Computed values

Hf4Sn2SiGeO16 (P-4m2); PBE (remark: doubtful: the cell and its end members may not have kept one structure); mixing energy relative to Hf2SnSiO8 and Hf2SnGeO8 in the I-4m2 structure 1.053 meV/atom